Calculated properties

PBEsol run on Fe5Si (P-3m1, no. 164), (11-20) surface, film thickness 7.9 Å finished: D(E) averaged from about 0.2 eV below to about 0.2 eV above EF = 0.883 states/eV per atom, electron spin polarization in an energy window around EF = -19.06 %, largest on-site spin moment = 2.483 μB
PBEsol run on ZnRhY (P-62m, no. 189) finished: D(E) averaged from about 0.2 eV below to about 0.2 eV above EF = 0.526 states/eV per atom, G_VRH = 35.98 GPa, aggregate Young's modulus Y (VRH) = 97.51 GPa, elastic stiffness c11 = 153.7 GPa, elastic stiffness c12 = 78.82 GPa, elastic stiffness c13 = 102.1 GPa
r²SCAN run on Zn6Ir2Mg, (11-20)-oriented film, film thickness ca. 7 Å, Miller–Bravais indices {10-10} in the hexagonal parent, In substitution at the outermost Zn positions finished: D(E) averaged from about 0.2 eV below to about 0.2 eV above EF = 0.379 states/eV per atom
TM run on Bi2Rh2Sr (P2_1/m, no. 11), (010) surface, film thickness 9.5 Å finished: D(E) averaged from about 0.2 eV below to about 0.2 eV above EF = 0.727 states/eV per atom
HSE06 run on AgGdMg (P-62m, no. 189) (remark: not the ground state) finished: D(E) averaged from about 0.2 eV below to about 0.2 eV above EF = 0.580 states/eV per atom, electron spin polarization in an energy window around EF = 12.41 %, largest on-site spin moment = 7.421 μB
MS-PBEl run on GaYb (Pm-3m, no. 221), (110) surface, film thickness 10.0 Å finished: D(E) averaged from about 0.2 eV below to about 0.2 eV above EF = 0.606 states/eV per atom
r²SCAN run on RhNb2 (I4/mcm, no. 140), (100) surface, film thickness 9.3 Å finished: D(E) averaged from about 0.2 eV below to about 0.2 eV above EF = 1.089 states/eV per atom
HSE06 run on Cr2CoSe4 (C2/m, no. 12), (110) surface, film thickness 6.8 Å finished: D(E) averaged from about 0.2 eV below to about 0.2 eV above EF = 0.087 states/eV per atom, electron spin polarization in an energy window around EF = 100 %, largest on-site spin moment = 3.248 μB
mBEEF run on Pd6Ca2Si (R-3m, no. 166), (0001) surface, film thickness 5.0 Å finished: D(E) averaged from about 0.2 eV below to about 0.2 eV above EF = 0.234 states/eV per atom
HSEsol run on AlYSi (I4_1md, no. 109), (110) surface, film thickness 5.7 Å finished: D(E) averaged from about 0.2 eV below to about 0.2 eV above EF = 0.399 states/eV per atom
PBEsol run on elemental gallium-III, (101) surface, film thickness 9.5 Å (remark: doubtful) finished: D(E) averaged from about 0.2 eV below to about 0.2 eV above EF = 0.300 states/eV per atom
HSE06 run on ScBa2O4 (I4/mmm, no. 139), (100) surface, film thickness 6.2 Å finished: D(E) averaged from about 0.2 eV below to about 0.2 eV above EF = 0.740 states/eV per atom
r2SCAN+rVV10 run on NiPt2 (I4_1/amd, no. 141), (001) surface, film thickness 5.7 Å finished: D(E) averaged from about 0.2 eV below to about 0.2 eV above EF = 1.084 states/eV per atom, electron spin polarization in an energy window around EF = -58.29 %, largest on-site spin moment = 1.069 μB
r2SCAN+rVV10 run on Pd6Ca2Sb (C2/m, no. 12), (100) surface, film thickness 19.0 Å finished: D(E) averaged from about 0.2 eV below to about 0.2 eV above EF = 0.434 states/eV per atom
r²SCAN run on Ni2La2Ca (Cmmm, no. 65) finished: D(E) averaged from about 0.2 eV below to about 0.2 eV above EF = 0.859 states/eV per atom
r²SCAN run on Al6Ag (I4/mmm, no. 139), (001) surface, film thickness 13.7 Å finished: D(E) averaged from about 0.2 eV below to about 0.2 eV above EF = 0.390 states/eV per atom